CdFe2I8 [#12] by r2SCAN+U+rVV10 => Cd 4d orbital occupancy per atom 10, centroid of the occupied Cd 4d PDOS (E_VBM = 0) -7.93 eV, Fe 3d orbital occupancy per atom 6.1, centroid of the occupied Fe 3d PDOS (E_VBM = 0) -5.44 eV, I 5p orbital occupancy per atom 5.4, centroid of the occupied I 5p PDOS (E_VBM = 0) -1.49 eV
LuYO3 [P63/mmc] by r2SCAN => O 2p orbital occupancy per atom 4.9, centroid of the occupied O 2p PDOS (E_VBM = 0) -2.05 eV
Tl2YNpCl8 [#10] by r2SCAN+U => Tl 6s orbital occupancy per atom 1.9, centroid of the occupied Tl 6s PDOS (E_VBM = 0) -3.98 eV, Tl 6p orbital occupancy per atom 0.7, Y 4d orbital occupancy per atom 1.6, Np 6d orbital occupancy per atom 1.6, Np 5f orbital occupancy per atom 4.2
BiIn2Te4 [#87] by r2SCAN+rVV10 => Bi 6s orbital occupancy per atom 2.0, centroid of the occupied Bi 6s PDOS (E_VBM = 0) -10.23 eV, Bi 6p orbital occupancy per atom 2.7, centroid of the occupied Bi 6p PDOS (E_VBM = 0) -2.07 eV, In 5s orbital occupancy per atom 1.1, centroid of the occupied In 5s PDOS (E_VBM = 0) -5.61 eV
C11H17NO3S [#2] by r2SCAN+rVV10 => C 2p orbital occupancy per atom 2.9, centroid of the occupied C 2p PDOS (E_VBM = 0) -4.16 eV, H 1s orbital occupancy per atom 0.7, centroid of the occupied H 1s PDOS (E_VBM = 0) -4.76 eV, O 2p orbital occupancy per atom 4.8, centroid of the occupied O 2p PDOS (E_VBM = 0) -3.20 eV
Rb2CuCdF6 [#65] by r2SCAN+U => F 2p orbital occupancy per atom 5.8, centroid of the occupied F 2p PDOS (E_VBM = 0) -3.00 eV
YbZr2F11 [#72] by r2SCAN => F 2p orbital occupancy per atom 5.5, centroid of the occupied F 2p PDOS (E_VBM = 0) -2.76 eV
Sr2Co(CO3)F5 [#14] by r2SCAN+U => F 2p orbital occupancy per atom 5.7, centroid of the occupied F 2p PDOS (E_VBM = 0) -3.46 eV
Zr2ON2 [#1] by r2SCAN => Zr 4d orbital occupancy per atom 1.9, centroid of the occupied Zr 4d PDOS (E_VBM = 0) -3.26 eV, O 2p orbital occupancy per atom 4.9, centroid of the occupied O 2p PDOS (E_VBM = 0) -3.61 eV, N 2p orbital occupancy per atom 4.2, centroid of the occupied N 2p PDOS (E_VBM = 0) -2.24 eV
Ba4Pt2I [#166] by r2SCAN+rVV10 => Ba 5p orbital occupancy per atom 6.0, barycentre of the filled part of the Ba 5p band referenced to the Fermi energy -14.14 eV, Pt 5d orbital occupancy per atom 9.5, barycentre of the filled part of the Pt 5d band referenced to the Fermi energy -2.94 eV, I 5p orbital occupancy per atom 5.7, barycentre of the filled part of the I 5p band referenced to the Fermi energy -4.72 eV
Zr2CoIr2CuAl2 [P-4m2] by r2SCAN => Zr 4d orbital occupancy per atom 3.1, barycentre of the filled part of the Zr 4d band referenced to the Fermi energy -3.09 eV, Co 3d orbital occupancy per atom 7.8, barycentre of the filled part of the Co 3d band referenced to the Fermi energy -2.28 eV, Ir 5d orbital occupancy per atom 8.0, barycentre of the filled part of the Ir 5d band referenced to the Fermi energy -3.24 eV
La2Ag3Al4Sn [#115] by r2SCAN => Al 3p orbital occupancy per atom 2.3, barycentre of the filled part of the Al 3p band referenced to the Fermi energy -2.72 eV, Sn 5s orbital occupancy per atom 1.2, barycentre of the filled part of the Sn 5s band referenced to the Fermi energy -8.18 eV, Sn 5p orbital occupancy per atom 2.8, barycentre of the filled part of the Sn 5p band referenced to the Fermi energy -3.57 eV
K2YbP4O12 [#82] by r2SCAN => P 3p orbital occupancy per atom 0.8, centroid of the occupied P 3p PDOS (E_VBM = 0) -10.05 eV, O 2p orbital occupancy per atom 4.6, centroid of the occupied O 2p PDOS (E_VBM = 0) -8.37 eV
Ta(PO4)2 [#62] by r2SCAN => Ta 5d orbital occupancy per atom 2.3, centroid of the occupied Ta 5d PDOS (E_VBM = 0) -4.98 eV, P 3p orbital occupancy per atom 1.0, centroid of the occupied P 3p PDOS (E_VBM = 0) -5.29 eV, O 2p orbital occupancy per atom 4.9, centroid of the occupied O 2p PDOS (E_VBM = 0) -3.10 eV
Cs2Pb(SeO3)2 [#166] by r2SCAN => Se 4p orbital occupancy per atom 2.2, centroid of the occupied Se 4p PDOS (E_VBM = 0) -4.89 eV, O 2p orbital occupancy per atom 4.9, centroid of the occupied O 2p PDOS (E_VBM = 0) -2.66 eV
LaMoFe11 [Imm2] by r2SCAN => Fe 3d orbital occupancy per atom 6.7, barycentre of the filled part of the Fe 3d band referenced to the Fermi energy -2.51 eV
Cr8Fe [I4/mmm] by r2SCAN => Cr 3d orbital occupancy per atom 5.0, barycentre of the filled part of the Cr 3d band referenced to the Fermi energy -2.64 eV, Fe 3d orbital occupancy per atom 6.7, barycentre of the filled part of the Fe 3d band referenced to the Fermi energy -2.53 eV
BiGa2S4 [#126] by r2SCAN => Bi 6s orbital occupancy per atom 1.9, centroid of the occupied Bi 6s PDOS (E_VBM = 0) -9.51 eV, Bi 6p orbital occupancy per atom 2.4, Ga 4s orbital occupancy per atom 0.9, centroid of the occupied Ga 4s PDOS (E_VBM = 0) -7.10 eV, Ga 4p orbital occupancy per atom 1.6
bartelkeite (PbFeGe3O7(OH)2·H2O) by r2SCAN+U => Ge 4s orbital occupancy per atom 0.6, centroid of the occupied Ge 4s PDOS (E_VBM = 0) -9.18 eV, Ge 4p orbital occupancy per atom 1.0, centroid of the occupied Ge 4p PDOS (E_VBM = 0) -6.11 eV, O 2p orbital occupancy per atom 5.0, centroid of the occupied O 2p PDOS (E_VBM = 0) -4.46 eV
BaLa2(TeO6)(O2) [#2] by r2SCAN => Te 5s orbital occupancy per atom 0.7, centroid of the occupied Te 5s PDOS (E_VBM = 0) -9.05 eV, Te 5p orbital occupancy per atom 1.2, centroid of the occupied Te 5p PDOS (E_VBM = 0) -5.26 eV, O 2p orbital occupancy per atom 4.8, centroid of the occupied O 2p PDOS (E_VBM = 0) -2.50 eV
Pb4Ti3TeO13 [#160] by r2SCAN => Pb 6s orbital occupancy per atom 1.8, centroid of the occupied Pb 6s PDOS (E_VBM = 0) -5.55 eV, Pb 6p orbital occupancy per atom 1.0, centroid of the occupied Pb 6p PDOS (E_VBM = 0) -3.27 eV, Ti 3d orbital occupancy per atom 1.9, centroid of the occupied Ti 3d PDOS (E_VBM = 0) -3.05 eV
C14H14MnN2O5S2 [#15] by r2SCAN+rVV10 => N 2p orbital occupancy per atom 3.3, centroid of the occupied N 2p PDOS (E_VBM = 0) -5.31 eV, H 1s orbital occupancy per atom 0.6, centroid of the occupied H 1s PDOS (E_VBM = 0) -7.32 eV, Mn 3d orbital occupancy per atom 5.2, centroid of the occupied Mn 3d PDOS (E_VBM = 0) -1.76 eV
Ba2Sr5Bi3O2 [I4/mmm] by r2SCAN+rVV10 => O 2p orbital occupancy per atom 5.4, barycentre of the filled part of the O 2p band referenced to the Fermi energy -4.81 eV
CaMnIn4Se8 [#160] by r2SCAN+rVV10 => Mn 3d orbital occupancy per atom 5.3, barycentre of the filled part of the Mn 3d band referenced to the Fermi energy -2.92 eV, In 5s orbital occupancy per atom 1.0, barycentre of the filled part of the In 5s band referenced to the Fermi energy -6.29 eV, In 5p orbital occupancy per atom 1.6, Se 4p orbital occupancy per atom 4.7